First-principles data

| Compound | Symmetry | Functional | Bulk elastic modulus [GPa] |
|---|---|---|---|
| In2CS | R3m, No. 160 | SevenNet-l3i5+D3(BJ) (machine-learned potential) | 76 |